Simulation summary

Q: What does r2SCAN-D4/SMD//B3LYP-D4 with no outer waters give for the ligand-exchange equilibrium [Ru(H2O)6]³⁺ + C2H4NO2⁻ ⇄ [Ru(C2H4NO2)(H2O)4]²⁺ + 2 H2O in aqueous medium (ligand, in any protonation state: acetohydroxamate) (remark: the same calculation in ωB97M-V/SMD missed its lab check; the method's mean absolute error on like measurements is 8.8 log units)?
A: The log K for binding at 25 °C is 35.7.

Task: estimate the PBE0-D3(BJ)/SMD//B3LYP-D4 with no outer waters result for Cl⁻ binding to [Rh(H2O)6]³⁺ in water to give [RhCl(H2O)5]²⁺ and H2O (remark: the same calculation in ωB97M-V/SMD missed its lab check; the method's mean absolute error on like measurements is 8.8 log units).
Answer: log K for binding at 25 °C 17.6

Q: What does ωB97M-V/SMD//B3LYP-D4 with no outer waters give for the reaction [Zn(H2O)6]²⁺ + HO2⁻ ⇌ [Zn(HO2)(H2O)5]⁺ + H2O in aqueous solution (ligand, in any protonation state: peroxide) (remark: this method missed its lab check; the method's mean absolute error on like measurements is 8.1 log units)?
A: The log K for binding at 25 °C is 9.6 and the standard reaction free energy ΔG° at 25 °C is -54.9 kJ/mol.

Q: What does PBE0-D3(BJ)/SMD//B3LYP-D4 with 12 explicit outer waters give for the aqueous equilibrium [Zr(H2O)8]⁴⁺ + F⁻ ⇌ [ZrF(H2O)7]³⁺ + H2O (remark: the same calculation in ωB97M-V/SMD missed its lab check; the method's mean absolute error on like measurements is 2.2 log units)?
A: The log K for binding at 25 °C is 10.0.

Q: What does ωB97M-V/C-PCM//B3LYP-D4 with no outer waters give for the aqueous equilibrium [CoF3(H2O)2]⁻ + F⁻ ⇌ [CoF4]²⁻ + 2 H2O (remark: the same calculation in ωB97M-V/SMD missed its lab check)?
A: The log K for binding at 25 °C is 10.2.

Q: What does r2SCAN-D4/SMD//B3LYP-D4 with no outer waters give for the reaction [Ru(H2O)6]²⁺ + C6H4N3⁻ ⇌ [Ru(C6H4N3)(H2O)5]⁺ + H2O in aqueous solution (ligand, in any protonation state: benzotriazole) (remark: the same calculation in ωB97M-V/SMD missed its lab check; the method's mean absolute error on like measurements is 8.8 log units)?
A: The log K for binding at 25 °C is 21.1.

Q: What does ωB97M-V/SMD//B3LYP-D4 with 12 explicit outer waters give for the aqueous equilibrium [Pb(NH2OH)(H2O)5]²⁺ + NH2OH ⇌ [Pb(NH2OH)2(H2O)4]²⁺ + H2O (ligand, in any protonation state: hydroxylamine) (remark: this method missed its lab check; the method's mean absolute error on like measurements is 1.8 log units)?
A: The log K for binding at 25 °C is 0.6 and the standard reaction free energy ΔG° at 25 °C is -3.6 kJ/mol.

Task: estimate the PBE0-D3(BJ)/SMD//B3LYP-D4 with no outer waters result for the reaction [CoCl(H2O)5]⁺ + Cl⁻ ⇌ [CoCl2(H2O)4] + H2O in aqueous solution (remark: the same calculation in ωB97M-V/SMD missed its lab check; the method's mean absolute error on like measurements is 8.8 log units).
Answer: log K for binding at 25 °C 6.8

Q: What does PBE0-D3(BJ)/SMD//B3LYP-D4 with 12 explicit outer waters give for the reaction [Zn(H2O)6]²⁺ + H2PO4⁻ ⇌ [Zn(H2PO4)(H2O)5]⁺ + H2O in aqueous solution (ligand, in any protonation state: phosphate) (remark: the same calculation in ωB97M-V/SMD missed its lab check; the method's mean absolute error on like measurements is 2.2 log units)?
A: The log K for binding at 25 °C is 1.6.

Task: estimate the ωB97M-V/SMD//B3LYP-D4 with 12 explicit outer waters result for the aqueous equilibrium [CdCl3(H2O)3]⁻ + Cl⁻ ⇌ [CdCl4]²⁻ + 3 H2O (remark: this method missed its lab check; the method's mean absolute error on like measurements is 1.8 log units).
Answer: log K for binding at 25 °C -1.9 and standard reaction free energy ΔG° at 25 °C 10.7 kJ/mol

Q: What does PBE0-D3(BJ)/SMD//B3LYP-D4 with no outer waters give for the aqueous equilibrium [Sn(H2O)5]²⁺ + C2H3O2⁻ ⇌ [Sn(C2H4O2)(OH)(H2O)2]⁺ + 2 H2O (ligand, in any protonation state: acetate) (remark: the same calculation in ωB97M-V/SMD missed its lab check; the method's mean absolute error on like measurements is 8.8 log units)?
A: The log K for binding at 25 °C is 10.8.

Q: What does LC-ωPBE-D3(BJ)/SMD//B3LYP-D4 with no outer waters give for the formation of [Co(C2O4)2(H2O)2]²⁻ from [Co(C2O4)(H2O)4] and C2O4²⁻ with release of 2 H2O in aqueous solution (ligand, in any protonation state: oxalate) (remark: the same calculation in ωB97M-V/SMD missed its lab check; the method's mean absolute error on like measurements is 8.8 log units)?
A: The log K for binding at 25 °C is 10.1.

Q: What does PBE0-D3(BJ)/SMD//B3LYP-D4 with no outer waters give for the reaction [Ni(H2O)6]²⁺ + C4H4NO2⁻ ⇌ [Ni(C4H4NO2)(H2O)5]⁺ + H2O in aqueous solution (ligand, in any protonation state: succinimidate) (remark: the same calculation in ωB97M-V/SMD missed its lab check; the method's mean absolute error on like measurements is 8.8 log units)?
A: The log K for binding at 25 °C is 12.2.

Task: estimate the r2SCAN-D4/SMD//B3LYP-D4 with no outer waters result for Cu(CH2N5)(H2O)(aq) + CH2N5⁻ = Cu(CH2N5)2⁻ + H2O (ligand, in any protonation state: 5-aminotetrazolate) (remark: the same calculation in ωB97M-V/SMD missed its lab check; the method's mean absolute error on like measurements is 8.8 log units).
Answer: log K for binding at 25 °C 9.5

Q: What does LC-ωPBE-D3(BJ)/SMD//B3LYP-D4 with no outer waters give for the aqueous equilibrium [Ga(H2O)6]³⁺ + C2H4NO2⁻ ⇌ [Ga(C2H4NO2)(H2O)4]²⁺ + 2 H2O (ligand, in any protonation state: glycinate) (remark: the same calculation in ωB97M-V/SMD missed its lab check; the method's mean absolute error on like measurements is 8.8 log units)?
A: The log K for binding at 25 °C is 23.3.

Q: What does PBE0-D3(BJ)/SMD//B3LYP-D4 with 12 explicit outer waters give for NH3 binding to [Ni(NH3)5(H2O)]²⁺ in water (giving [Ni(NH3)6]²⁺ + H2O) (remark: the same calculation in ωB97M-V/SMD missed its lab check; the method's mean absolute error on like measurements is 2.2 log units)?
A: The log K for binding at 25 °C is -0.7.